First-principles data

[r2SCAN shifted to the HSE06 gap] Ba2Ag5CmS6 (C2/m): refractive index at 589 nm (along b) = 2.68, refractive index at 589 nm (at 28° from a) = 2.71, refractive index at 589 nm (at 33° from c) = 2.77
[r2SCAN+rVV10 shifted to the HSE06 gap] C12H19Cl3O3Si2 (P-1): refractive index at 589 nm (at 39° from b) = 1.60, refractive index at 589 nm (at 24° from a) = 1.77, refractive index at 589 nm (at 41° from c) = 1.79
[r2SCAN+rVV10 shifted to the HSE06 gap] potassium cerium manganese telluride KCeMnTe3 (Cmcm): refractive index at 589 nm (along a) = 2.58, refractive index at 589 nm (along b) = 2.38, refractive index at 589 nm (along c) = 2.58
[r2SCAN+rVV10 shifted to the HSE06 gap] C15H12N4S (P-1): refractive index at 589 nm (at 27° from b) = 1.64, refractive index at 589 nm (at 54° from a) = 1.82, refractive index at 589 nm (at 18° from c) = 2.18
[r2SCAN shifted to the HSE06 gap] KEuP3O9 (P-6c2): refractive index at 589 nm (across c) = 1.53, refractive index at 589 nm (along c) = 1.57
[r2SCAN shifted to the HSE06 gap] strontium zirconium nitride SrZrN2 (I41/amd): refractive index at 589 nm (across c) = 2.88, refractive index at 589 nm (along c) = 3.26
[r2SCAN+rVV10 shifted to the HSE06 gap] MnSbTe2I (C2/m): refractive index at 589 nm (at 30° from c) = 3.61, refractive index at 589 nm (at 29° from a) = 5.16, refractive index at 589 nm (along b) = 5.42
[r2SCAN+U shifted to the HSE06 gap] Li4FeSbTe2O12 (P1): refractive index at 589 nm (at 33° from c) = 2.03, refractive index at 589 nm (at 26° from a) = 2.04, refractive index at 589 nm (at 27° from b) = 2.06
[r2SCAN+rVV10 shifted to the HSE06 gap] Au2(Se6)(AsF6)2 (P-1): refractive index at 589 nm (at 21° from a) = 2.19, refractive index at 589 nm (at 29° from c) = 2.23, refractive index at 589 nm (at 10° from b) = 2.77
[r2SCAN+rVV10 shifted to the HSE06 gap] rubidium silver protactinium telluride RbAgPaTe3 (P21/m): refractive index at 589 nm (at 29° from a) = 2.62, refractive index at 589 nm (at 9° from b) = 2.90, refractive index at 589 nm (at 48° from c) = 2.99
[r2SCAN shifted to the HSE06 gap] FrSrAsO4 (P21/m): refractive index at 589 nm (along b) = 1.67, refractive index at 589 nm (at 39° from c) = 1.68, refractive index at 589 nm (at 22° from a) = 1.70
[r2SCAN+U shifted to the HSE06 gap] hexagonal perovskite Ba3Cr2WO9: refractive index at 589 nm (across c) = 2.28, refractive index at 589 nm (along c) = 2.33
[r2SCAN shifted to the HSE06 gap] calcium actinium aluminum sulfide CaAcAlS4 (P21/m): refractive index at 589 nm (along b) = 2.30, refractive index at 589 nm (at 4° from a) = 2.33, refractive index at 589 nm (nearly perpendicular to the ab plane) = 2.39
[r2SCAN+rVV10 shifted to the HSE06 gap] HgC4N2H4Br2 (Imma): refractive index at 589 nm (along a) = 2.15, refractive index at 589 nm (along b) = 1.90, refractive index at 589 nm (along c) = 2.03
[r2SCAN shifted to the HSE06 gap] zinc beryllium sulfide ZnBeS2 (Pmc21): refractive index at 589 nm (along a) = 2.31, refractive index at 589 nm (along b) = 2.33, refractive index at 589 nm (along c) = 2.34
[r2SCAN shifted to the HSE06 gap with spin–orbit coupling] BiAsSe3 (R3m): refractive index at 589 nm (across c) = 5.80, refractive index at 589 nm (along c) = 6.23
[r2SCAN shifted to the HSE06 gap] rubidium barium neptunium oxide RbBa2NpO5 (Immm): refractive index at 589 nm (along a) = 1.88, refractive index at 589 nm (along b) = 1.89, refractive index at 589 nm (along c) = 1.97
[r2SCAN shifted to the HSE06 gap] Li2PdTeO6 (R3): refractive index at 589 nm (across c) = 2.36, refractive index at 589 nm (along c) = 2.10
[r2SCAN+U shifted to the HSE06 gap] TlUBr4 (C2/c): refractive index at 589 nm (along c) = 1.93, refractive index at 589 nm (along b) = 2.18, refractive index at 589 nm (perpendicular to the bc plane) = 2.21
[r2SCAN shifted to the HSE06 gap] Cu2ZrTe2Se (C2/m): refractive index at 589 nm (at 40° from a) = 3.61, refractive index at 589 nm (along b) = 3.68, refractive index at 589 nm (at 32° from c) = 4.27
[r2SCAN+rVV10 shifted to the HSE06 gap] La2WTe6O18 (P3c1): refractive index at 589 nm (across c) = 2.25, refractive index at 589 nm (along c) = 2.17
[r2SCAN shifted to the HSE06 gap] Sr4Ga(CN2)N3 (P21/c): refractive index at 589 nm (at 20° from c) = 2.25, refractive index at 589 nm (along b) = 2.26, refractive index at 589 nm (at 12° from a) = 2.45
[r2SCAN+rVV10 shifted to the HSE06 gap] ordered SrTe0.5Se2.5 (P21212): refractive index at 589 nm (along a) = 3.39, refractive index at 589 nm (along b) = 4.31, refractive index at 589 nm (along c) = 4.49
[r2SCAN+rVV10 shifted to the HSE06 gap] thallium magnesium plutonium bromide TlMgPuBr6 (P-31c): refractive index at 589 nm (across c) = 1.84, refractive index at 589 nm (along c) = 1.81
[r2SCAN shifted to the HSE06 gap] yttrium molybdenum oxide Y2MoO6 (C2/c): refractive index at 589 nm (along b) = 2.13, refractive index at 589 nm (at 4° from c) = 2.19, refractive index at 589 nm (nearly perpendicular to the bc plane) = 2.24
[r2SCAN+rVV10 shifted to the HSE06 gap] C8H2O4Br4 (C2/m): refractive index at 589 nm (at 39° from a) = 1.64, refractive index at 589 nm (at 49° from c) = 1.92, refractive index at 589 nm (along b) = 2.00
[r2SCAN+U shifted to the HSE06 gap] vanadium oxide VO2 (Imm2): refractive index at 589 nm (along a) = 2.61, refractive index at 589 nm (along b) = 4.92, refractive index at 589 nm (along c) = 5.14; vs observed: VO2 (P21/c): refractive index = 2.76 (at 3400 nm), refractive index = 2.51 (at 630 nm)
[r2SCAN+rVV10 shifted to the HSE06 gap] sodium indium zirconium bromide NaInZrBr6 (P-31c): refractive index at 589 nm (across c) = 2.29, refractive index at 589 nm (along c) = 2.34
[r2SCAN shifted to the HSE06 gap with spin–orbit coupling] CsU2O4F5 (Cmcm): refractive index at 589 nm (along a) = 1.56, refractive index at 589 nm (along b) = 1.73, refractive index at 589 nm (along c) = 1.55
[r2SCAN+rVV10 shifted to the HSE06 gap] Tl4TeCl2 (I-42d): refractive index at 589 nm (across c) = 3.43, refractive index at 589 nm (along c) = 3.22
[r2SCAN shifted to the HSE06 gap] Na2Cr3NbSe8 (P2/m): refractive index at 589 nm (at 13° from a) = 2.94, refractive index at 589 nm (at 12° from c) = 2.89, refractive index at 589 nm (along b) = 3.11
[r2SCAN+rVV10 shifted to the HSE06 gap] CsRbS (P4/nmm): refractive index at 589 nm (across c) = 1.91, refractive index at 589 nm (along c) = 1.92